Calculated properties

## trigonal Sc<sub>3</sub>Sb<sub>2</sub>S (P-3m1, trigonal), neutral V<sub>Sb</sub>, 24 atoms/cell
mBEEF results
DOS within ~0.4 eV of E<sub>F</sub>: 0.434 states/eV per atom

## Ta3W2Mo (Pm), neutral W vacancy (8-fold site), 36-atom cell
DFT (PBEsol) results
DOS within ~0.4 eV of E<sub>F</sub>: 0.803 states/eV per atom

## tetragonal Ni<sub>3</sub>Co<sub>3</sub>IrMo (P-4m2, tetragonal), neutral Ir<sub>Ni</sub> (next to 4 Co, 4 Ir and 4 Ni), 32 atoms/cell
DFT (PBEsol) results
DOS within ~0.4 eV of E<sub>F</sub>: 1.306 states/eV per atom
spin polarisation in the vicinity of the Fermi level: -15.84 %
total spin magnetic moment of the cell: 13.56 Bohr magnetons
maximum local spin moment: 0.946 Bohr magnetons

## TiNb3C2N2 (I4/mmm), Hf substituting for Nb (next to 2 C and 4 N), 1 in 12
r2SCAN meta-GGA results
DOS within ~0.4 eV of E<sub>F</sub>: 0.391 states/eV per atom